Calculated properties

Crystal  Space group  System  Theory  Result
(001) monoclinic Gd11Y5O24 surface  C2, monoclinic  terminated by GdO2 over O, 2 Y, O, GdO2, GdO3 and 2 Gd, from the bulk band edges  HSE06  ionization potential 5.84 eV
Bi2S2.25Se0.75  Pnma, orthorhombic  random solid solution  r²SCAN+rVV10  volume 26.0 Å³ per atom